Computed values

CaGa2O4 (P21/m) by DFT (r2SCAN) -> binding energy of a hydrogen-like donor 40.27 meV, orbital radius of a hydrogen-like donor 14.2 Å, static permittivity that screens a point charge 12.5
Zr2ON2 (Ibca) by DFT (r2SCAN) -> binding energy of a hydrogen-like donor 14.3 meV, orbital radius of a hydrogen-like donor 16.3 Å, static permittivity that screens a point charge 30.8
Ga2Al2GeSb2Te (P21212, No. 18) by r2SCAN+rVV10 -> binding energy of a hydrogen-like donor 12.1 meV, orbital radius of a hydrogen-like donor 42.2 Å, static permittivity that screens a point charge 14.0
chalcopyrite CuGaS2 (I-42d, No. 122) by DFT (r2SCAN) -> binding energy of a hydrogen-like donor 26.3 meV, orbital radius of a hydrogen-like donor 28.0 Å, static permittivity that screens a point charge 9.7
Zn16S15 (I-43m, No. 217) by DFT (r2SCAN) -> binding energy of a hydrogen-like donor 47.2 meV, orbital radius of a hydrogen-like donor 10.8 Å, static permittivity that screens a point charge 14.9
Zn5Ga3Al2As5S5 (Pmm2, No. 25) by DFT (r2SCAN) -> binding energy of a hydrogen-like donor 19.01 meV, orbital radius of a hydrogen-like donor 36.3 Å, static permittivity that screens a point charge 10.4
Mg2HfSe4 (P4122, No. 91) by r2SCAN+rVV10 -> binding energy of a hydrogen-like donor 49.2 meV, orbital radius of a hydrogen-like donor 10.0 Å, static permittivity that screens a point charge 14.9
RbInHfO4 (Pm, No. 6) by DFT (r2SCAN) -> binding energy of a hydrogen-like donor 79.0 meV, orbital radius of a hydrogen-like donor 8.8 Å, static permittivity that screens a point charge 10.7
NaCl-type GaN by DFT (LDA) -> binding energy of a hydrogen-like donor 1.4 meV, orbital radius of a hydrogen-like donor 98.7 Å, static permittivity that screens a point charge 52.3
ZnSnF4 (C2/c, No. 15) by DFT (r2SCAN) -> binding energy of a hydrogen-like donor 35.0 meV, orbital radius of a hydrogen-like donor 9.8 Å, static permittivity that screens a point charge 21.9
BaAl2As2 (P21/c, No. 14) by DFT (LDA) -> binding energy of a hydrogen-like donor 17.8 meV, orbital radius of a hydrogen-like donor 19.7 Å, static permittivity that screens a point charge 20.1
K2NiF4-type Rb2CdCl4 by r2SCAN+rVV10 -> binding energy of a hydrogen-like donor 192.12 meV, orbital radius of a hydrogen-like donor 5.5 Å, static permittivity that screens a point charge 8.6
Sr2SnGeS4 (Cm) by DFT (r2SCAN) -> binding energy of a hydrogen-like donor 39.8 meV, orbital radius of a hydrogen-like donor 12.1 Å, static permittivity that screens a point charge 15.0
Tl2TeO4 (P42/mbc, No. 135) by DFT (r2SCAN) -> binding energy of a hydrogen-like donor 47.5 meV, orbital radius of a hydrogen-like donor 12.8 Å, static permittivity that screens a point charge 12.1
InGa3Ge2S2 (Pc, No. 7) by DFT (r2SCAN) -> binding energy of a hydrogen-like donor 5.0 meV, orbital radius of a hydrogen-like donor 95.5 Å, static permittivity that screens a point charge 15.1
LiAlC (R-3m, No. 166) by DFT (r2SCAN) -> binding energy of a hydrogen-like donor 34.5 meV, orbital radius of a hydrogen-like donor 17.7 Å, static permittivity that screens a point charge 11.7